DFT results

monoclinic HfP4Sr2Th (P2/m) was studied in r²SCAN+rVV10, where its shortest Hf–P bond length equals 2.70 Å, its shortest Th–P bond length equals 2.87 Å and its shortest Sr–P bond length equals 3.00 Å.
Within r²SCAN+rVV10, monoclinic As2BiSe3Y6 (C2/m) is found to have a Vzz at the Bi nucleus of 3.28 ×10²¹ V/m², a Bi quadrupolar asymmetry parameter ηQ of 0.03, a magnitude of the Bi quadrupole coupling constant of 33.5 MHz, a highest nuclear quadrupole resonance frequency of bismuth of 5.58 MHz, a Vzz at the As nucleus of 1.44 ×10²¹ V/m² and an As quadrupolar asymmetry parameter ηQ of 0.46.